Calculated properties

the insertion MoBr4(g) + SiCl2(g) → Mo(SiBrCl2)Br3(g) was studied in ωB97X-D3(BJ), where its Mo Hirshfeld charge (product) equals 0.41 e and its Si Hirshfeld charge (product) equals 0.15 e.